According to one-shot HSE06 on r2SCAN+rVV10 orbitals and geometries, a freestanding (100)-oriented antipolar Pbca HfO2 thin film with a thickness of 6 cation layers (1 oxygen per 26 Å² of each face exchanged for 2 fluorine apiece, indices for lattice parameters 10.0, 5.2 and 5.0 Å) (remark: this method missed its lab check; the k-mesh can miss a band edge) has an IE from the bulk valence band edge (two-face mean) of 9.97 eV. According to one-shot HSE06 on r2SCAN+rVV10 orbitals and geometries, a freestanding (100)-oriented antipolar Pbca ZrO2 thin film with a thickness of 6 cation layers (orientation given for a 10.1 × 5.3 × 5.1 Å bulk cell, each surface with 2 NH in place of 2 O per 27 Å²) (remark: this method missed its lab check; sensitive to the arrangement of H; the k-mesh can miss a band edge) has an IE from the bulk valence band edge (two-face mean) of 7.05 eV.